{"formula": "Al2Si2O5(OH)4", "sg": "P1", "xc": "r2SCAN + spin-orbit coupling", "valence-band spin splitting [meV]": 1, "CB spin splitting [meV]": 0.00}
{"formula": "Al5P3S3", "sg": "Pmm2", "xc": "r2SCAN", "density of states effective mass for electrons [mₑ]": 0.58, "effective density of states at the conduction band edge at 300 K [cm^-3]": 1.1e+19, "spacing of the two lowest CBs [eV]": 0.07, "effective mass of a hole (m*h) [mₑ]": 1.5, "mh* (DOS) [mₑ]": 3.8, "effective density of states in the valence band at 300 K [cm^-3]": 1.8e+20}
{"formula": "HfNi2ZnAl4", "sg": "I4/mmm", "xc": "r2SCAN", "shear modulus [GPa]": 87.1, "Young modulus [GPa]": 215, "ν": 0.23, "density [g/cc]": 6.86, "K [GPa]": 133, "universal anisotropy factor AU": 0.09}
{"formula": "YSc3Ir2", "sg": "Pmc21", "xc": "r2SCAN", "E_form [eV/atom]": -0.8}
{"formula": "KPuTiO5", "sg": "C2/c", "xc": "r2SCAN", "electron effective mass me* along the c direction [mₑ]": 13}
{"formula": "K3TlAc2O6", "sg": "C2/m", "xc": "r2SCAN", "Eg (r2SCAN, no SOC) [eV]": 1.92}
{"formula": "YZrGa", "sg": "P4/nmm", "xc": "r2SCAN", "interband part of Im ε(ω) at a photon energy of 3 eV": 13, "interband part of Im ε(ω) at a photon energy of 5 eV": 6.6}
{"formula": "ScAg2Al", "sg": "Fm-3m", "xc": "r2SCAN", "elastic stiffness C11 [GPa]": 121, "elastic stiffness C12 [GPa]": 96.5, "elastic stiffness C44 [GPa]": 61.2}
{"formula": "colusite Cu13Ge3MoS16", "xc": "r2SCAN", "minimum germanium–sulfur bond distance d_min [Å]": 2.25, "minimum copper–sulfur bond distance d_min [Å]": 2.26, "minimum molybdenum–sulfur bond distance d_min [Å]": 2.27}
{"formula": "Au4Ga3Sb3", "sg": "P3m1", "xc": "r2SCAN", "N(EF) including spin-orbit coupling [per eV per atom]": 0.35}
{"formula": "KTc(SO4)2", "sg": "R-3", "xc": "r2SCAN", "mean atomic volume [Å3/atom]": 13}
{"formula": "TaSe3", "sg": "P21/m", "xc": "r2SCAN+rVV10", "⟨q_Bader⟩(Ta) [e]": 1.81, "⟨q_Bader⟩(Se) [e]": -0.60}
{"formula": "Au3GaSn2", "sg": "I4/mmm", "xc": "r2SCAN", "density of states at the Fermi level [per eV per atom]": 0.38}
{"formula": "Sn4OSe3", "sg": "Pmn21", "xc": "r2SCAN+rVV10", "electron effective mass along b [mₑ]": 0.25, "effective electron mass in the a direction [mₑ]": 1.4, "electron effective mass me* along the c direction [mₑ]": 3.5}
{"formula": "Rb2SrCl4", "sg": "Pbam", "xc": "r2SCAN+rVV10", "electron effective mass me* along the c direction [mₑ]": 0.46, "effective electron mass in the a direction [mₑ]": 0.51, "electron effective mass along b [mₑ]": 0.54}
{"formula": "LaNiPd", "sg": "P-6m2", "xc": "r2SCAN", "CIE 1976 lightness": 79, "colour parameter a*": 1, "b* value": 1, "C*": 1}
{"formula": "Sc5Re24", "sg": "I-43m", "xc": "r2SCAN", "interband part of Im ε(ω) at a photon energy of 3 eV": 26, "interband part of Im ε(ω) at a photon energy of 5 eV": 17}
{"formula": "Y2AgAl", "sg": "Fm-3m", "xc": "r2SCAN", "reflectance dip wavelength [nm]": 400, "reflectance at the dip minimum [%]": 40}
{"formula": "LaZrSb3", "sg": "Pbcm", "xc": "r2SCAN+rVV10", "calculated Eg (with SOC) [eV]": 0.00}
{"formula": "LiAgPuCl6", "sg": "P-31c", "xc": "r2SCAN+rVV10", "mean atomic volume [Å3/atom]": 24}
{"formula": "Sc4RhAg2In", "sg": "R-3m", "xc": "r2SCAN", "absolute value of the nuclear quadrupole coupling constant of indium [MHz]": 88.4, "frequency of the uppermost In NQR line [MHz]": 14.7}
{"formula": "YSc2Rh", "sg": "Cmcm", "xc": "r2SCAN", "⟨q_Bader⟩(Y) [e]": 1.13, "⟨q_Bader⟩(Sc) [e]": 0.90, "⟨q_Bader⟩(Rh) [e]": -2.93}
{"formula": "Sr4N2AtBr", "sg": "R-3m", "xc": "r2SCAN+rVV10", "avg. Bader vol. (Sr) [Å^3]": 19.4, "avg. Bader vol. (N) [Å^3]": 23.6, "avg. Bader vol. (At) [Å^3]": 45.6, "avg. Bader vol. (Br) [Å^3]": 36.6}
{"formula": "Ca2Ir2Sb", "sg": "C2/c", "xc": "r2SCAN", "elastic stiffness C44 [GPa]": 33.1, "elastic stiffness C55 [GPa]": 45.8, "elastic stiffness C66 [GPa]": 50.8, "elastic stiffness C15 [GPa]": -16.5, "elastic stiffness C25 [GPa]": 2.6, "elastic stiffness C35 [GPa]": -15.1}
{"formula": "Li2VTeO6", "sg": "Pnn2", "xc": "r2SCAN shifted to the HSE06 gap", "refractive index along the a axis at 589 nm": 2.03, "real part of the refractive index for E ∥ b at 589 nm": 2.20, "RI at 589 nm (along c)": 2.20}
{"formula": "NaSn2(PO4)3", "sg": "R-3", "case": "Mössbauer hyperfine parameters of 119Sn", "xc": "r2SCAN", "⟨δ⟩ relative to CaSnO3 or SnO2 [mm/s]": -0.33}
{"formula": "KHg", "sg": "P-1", "xc": "r2SCAN", "absorption cross section per unit volume of a small sphere in water from 400 to 700 nm [μm²/μm³]": 42, "absorption cross section per unit volume of a small sphere in water from 700 to 1350 nm [μm²/μm³]": 12}
{"formula": "Y2Pt4In3Si", "sg": "P-4m2", "xc": "r2SCAN", "CIE 1976 lightness": 76, "colour parameter a*": 3, "b* value": 6, "C*": 7}
{"formula": "ordered InAs0.25P0.75", "sg": "P-43m", "xc": "r2SCAN+rVV10", "EFG asymmetry (P)": 0.00}
{"formula": "Rh2GeAs", "sg": "Pmn21", "xc": "r2SCAN", "PDOS(EF) of rhodium 4d orbitals per eV per atom of Rh": 0.17, "PDOS(EF) of germanium 4s orbitals per eV per atom of Ge": 0.018, "PDOS(EF) of germanium 4p orbitals per eV per atom of Ge": 0.092, "PDOS(EF) of arsenic 4s orbitals per eV per atom of As": 0.023, "PDOS(EF) of arsenic 4p orbitals per eV per atom of As": 0.13}
{"formula": "cesium cyclopentadienide", "sg": "Pnma", "xc": "r2SCAN+rVV10", "minimum carbon–hydrogen bond distance d_min [Å]": 1.08, "minimum cesium–carbon bond distance d_min [Å]": 3.29}
{"formula": "CaAuSi2", "sg": "P21/m", "xc": "r2SCAN", "interband part of Im ε(ω) at a photon energy of 0.5 eV": 5.6, "interband part of Im ε(ω) at a photon energy of 0.75 eV": 5.2, "interband part of Im ε(ω) at a photon energy of 1 eV": 11, "interband part of Im ε(ω) at a photon energy of 1.25 eV": 17, "interband part of Im ε(ω) at a photon energy of 1.5 eV": 16, "interband part of Im ε(ω) at a photon energy of 2 eV": 20}